Computed values

r²SCAN gives an O vacancy (charge +1; the missing O was bonded to 1 In, 1 Ga and 1 Zn; nearest metals Ga at 1.9 Å, Zn at 2.3 Å, In at 2.5 Å, Zn at 3.2 Å and In at 3.4 Å) in InGaZnO₄ in the amorphous state (remark: not checked against measurements; a learned potential made the glass; it may ionize in a larger cell; this form is never the stable one in HSE06) a standard deviation σ of the entire In, Ga and H hyperfine pattern in ESR of 87.6 mT, a second-moment width √M_2 of the full In, Ga and H ESR hyperfine envelope omitting the nucleus with the largest share of M_2 of 46.8 mT and a spin-density participation ratio normalised to a cell of about 170 atoms of 0.046.